Computed values

Zr2Nb5Zn (#123) / phonons alone in PBEsol, at 300 K / electron mean free path λ (300 K) 2.4 nm
HgPb2P2 (P-3m1) / r2SCAN+rVV10 / formation enthalpy 0.07 eV/atom
InTe (#160) / r2SCAN+rVV10 / volumetric mass density 5.63 g/cm³ / decomposition energy (negative if stable) -41 meV per atom / energy of cohesion 3.01 eV/atom [experimental value: InTe (I4/mcm): density = 6.29 g/cm³ (298 K)]
Ba(H2O2)2(O2) (#15) / DFT-r2SCAN / volumetric mass density 3.78 g/cm³ / decomposition energy (negative if stable) 237 meV per atom / energy of cohesion 3.53 eV/atom [experimental value: Ba(H2O2)2(O2) (γ): density = 3.56 g/cm³]
La2Sn2O7 (Fd-3m) / DD-r2SCANH with spin-orbit coupling / Eg^dir − Eg (DD-r2SCANH) 0.00 eV
RbReO4 (#141) / DFT-HSE06 / theoretical smallest direct gap 5.74 eV
AgSbS2 (#166) / r2SCAN, of the electrons alone, at long wavelengths / optical anisotropy Δn 0.690 / refraction index 4.301 [experimental value: AgSbS2 (miargyrite, C2/c): size of the birefringence = 0.45 (at 589 nm)]
Ba3MgGeN4 (#52) / perturbation theory (r2SCAN) / electronic contribution to the dielectric constant as entered in AMSET 6.1